Computed values

Mg4HgO5 (space group I4/m); DFT (PBEsol); ε(0): 23.9
Cd4SSe3 (space group Pm), -1.6% biaxial strain in the (001) plane; DFT (PBEsol); lowest q = 0 optical phonon frequency ν_opt (minus sign if imaginary): 30.84 cm⁻¹
BaTiAs2S8 (space group P-3); hybrid DFT (HSE06); average volume per atom: 23.4 A^3/atom
SrPbS2O8 (space group P-3m1), on the lattice of SrCaS2O8; HSE06+BSE; binding energy E_bind of the lowest momentum-direct exciton: 1.151 eV; optical gap (lowest bright exciton): 4.730 eV; index of refraction n at a wavelength of 589 nm accounting for electron-hole attraction: 1.845
Ni2CuAl (space group P4/mmm); DFT (r2SCAN) (remark: doubtful); average band velocity magnitude at EF: 4.669 10⁵ m/s
LaAl (space group Pm-3m); GAM; formation energy: -0.12 eV atom⁻¹
K2SbO3F (space group I4mm); DFT (r2SCAN); average volume per atom: 15.0 A^3/atom
CaO (space group P63/mmc); hybrid DFT (HSE06); calculated E_gap: 4.78 eV [measured: CaO (Fm-3m): band gap = 7.0 eV]